Computed values

YSb<sub>2</sub>O<sub>4</sub>Cl in P4/mmm by DFT-HSE06 (remark: doubtful: it includes the strain energy of another functional's geometry) -> ΔH<sub>f</sub> -2.10 eV atom⁻¹
MoScBa<sub>2</sub>O<sub>6</sub> in Fm-3m by DFT (LDA) (remark: doubtful: it includes the strain energy of another functional's geometry) -> ΔH<sub>f</sub> -3.23 eV atom⁻¹
Cd<sub>2</sub>Ba<sub>2</sub>Sb<sub>2</sub>O in I4/mmm by N12 -> ΔH<sub>f</sub> -0.86 eV atom⁻¹
Cu<sub>3</sub>Pt<sub>2</sub>Mo<sub>3</sub> in R32 by MACE-MPA-0 (machine-learned potential) -> ΔH<sub>f</sub> 0.08 eV atom⁻¹
Sc4Pd4Cu4Ga2AlIn in I-42m by PET-OMAD-S (machine-learned potential) -> ΔH<sub>f</sub> -0.64 eV atom⁻¹
Y<sub>4</sub>BSeS<sub>2</sub> in Imma, Imma order with 62% unlike pairs by DFT-r2SCAN -> ΔH<sub>f</sub> -1.77 eV atom⁻¹
Rh2CuGe in Fm-3m by DFT-HSE06 -> ΔH<sub>f</sub> -0.56 eV atom⁻¹
Hf<sub>3</sub>PdCoSi<sub>4</sub> in Cm by DFT-PBEsol -> ΔH<sub>f</sub> -0.80 eV atom⁻¹
Li3NbO8 in I-42m by DFT-HSE06 -> ΔH<sub>f</sub> -1.38 eV atom⁻¹
TaLa<sub>2</sub>MgO<sub>6</sub> in R-3 by LAK (remark: doubtful: it includes the strain energy of another functional's geometry) -> ΔH<sub>f</sub> -3.40 eV atom⁻¹
Cd<sub>3</sub>ZnTe<sub>4</sub> in Pm-3m by DFT-PBEsol -> ΔH<sub>f</sub> -0.21 eV atom⁻¹
CdHg3S4 in R3m by DFT (LDA) (remark: doubtful: it includes the strain energy of another functional's geometry) -> ΔH<sub>f</sub> -0.33 eV atom⁻¹